Within r2SCAN meta-GGA, Mg2PtGa8 (P4/mmm) is found to have an Im ε<sub>inter</sub> at ħω = 3 eV of 13 and an Im ε<sub>inter</sub> at ħω = 5 eV of 3.5.

Within r2SCAN meta-GGA, PtAu<sub>8</sub> (I4/mmm) is found to have an Im ε<sub>inter</sub> at ħω = 3 eV of 8.4 and an Im ε<sub>inter</sub> at ħω = 5 eV of 5.1.

Within r2SCAN meta-GGA, Ti<sub>4</sub>Co<sub>4</sub>Ge<sub>7</sub> (I4/mmm) is found to have an Im ε<sub>inter</sub> at ħω = 0.5 eV of 74, an Im ε<sub>inter</sub> at ħω = 0.75 eV of 51, an Im ε<sub>inter</sub> at ħω = 1 eV of 35, an Im ε<sub>inter</sub> at ħω = 1.25 eV of 23, an Im ε<sub>inter</sub> at ħω = 1.5 eV of 20 and an Im ε<sub>inter</sub> at ħω = 2 eV of 16.

Within r2SCAN meta-GGA, Pd<sub>2</sub>AgAu (R3m) is found to have an Im ε<sub>inter</sub> at ħω = 3 eV of 8.9 and an Im ε<sub>inter</sub> at ħω = 5 eV of 4.5.

Within r2SCAN meta-GGA, PdPtCuGe (F-43m) is found to have an Im ε<sub>inter</sub> at ħω = 3 eV of 7.4 and an Im ε<sub>inter</sub> at ħω = 5 eV of 6.2.

Ca<sub>6</sub>AuIn<sub>2</sub> (P4<sub>2</sub>/mnm) was studied in r2SCAN meta-GGA, where its Im ε<sub>inter</sub> at ħω = 0.5 eV equals 56, its Im ε<sub>inter</sub> at ħω = 0.75 eV equals 52, its Im ε<sub>inter</sub> at ħω = 1 eV equals 56, its Im ε<sub>inter</sub> at ħω = 1.25 eV equals 33, its Im ε<sub>inter</sub> at ħω = 1.5 eV equals 25 and its Im ε<sub>inter</sub> at ħω = 2 eV equals 12.

Within r²SCAN+rVV10, SbSe (P-3m1) is found to have an Im ε<sub>inter</sub> at ħω = 3 eV of 24 and an Im ε<sub>inter</sub> at ħω = 5 eV of 4.4.

Within r2SCAN meta-GGA, B2 IrAl (Pm-3m) is found to have an Im ε<sub>inter</sub> at ħω = 3 eV of 11 and an Im ε<sub>inter</sub> at ħω = 5 eV of 8.4.

ScSi<sub>2</sub> (I4<sub>1</sub>/amd) was studied in r2SCAN meta-GGA, where its Im ε<sub>inter</sub> at ħω = 3 eV equals 15 and its Im ε<sub>inter</sub> at ħω = 5 eV equals 12.

Within r2SCAN meta-GGA, Y<sub>2</sub>Ni<sub>5</sub>Si<sub>4</sub> (Fmmm) is found to have an Im ε<sub>inter</sub> at ħω = 0.5 eV of 88, an Im ε<sub>inter</sub> at ħω = 0.75 eV of 40, an Im ε<sub>inter</sub> at ħω = 1 eV of 29, an Im ε<sub>inter</sub> at ħω = 1.25 eV of 15, an Im ε<sub>inter</sub> at ħω = 1.5 eV of 12 and an Im ε<sub>inter</sub> at ħω = 2 eV of 8.5.

Within r2SCAN meta-GGA, LaPd2Si2 (P4/nmm) is found to have an Im ε<sub>inter</sub> at ħω = 0.5 eV of 66, an Im ε<sub>inter</sub> at ħω = 0.75 eV of 40, an Im ε<sub>inter</sub> at ħω = 1 eV of 25, an Im ε<sub>inter</sub> at ħω = 1.25 eV of 22, an Im ε<sub>inter</sub> at ħω = 1.5 eV of 17 and an Im ε<sub>inter</sub> at ħω = 2 eV of 12.

Within r2SCAN meta-GGA, Sc<sub>2</sub>VAuN (P4/mmm) is found to have an Im ε<sub>inter</sub> at ħω = 0.5 eV of 55, an Im ε<sub>inter</sub> at ħω = 0.75 eV of 30, an Im ε<sub>inter</sub> at ħω = 1 eV of 21, an Im ε<sub>inter</sub> at ħω = 1.25 eV of 23, an Im ε<sub>inter</sub> at ħω = 1.5 eV of 22 and an Im ε<sub>inter</sub> at ħω = 2 eV of 16.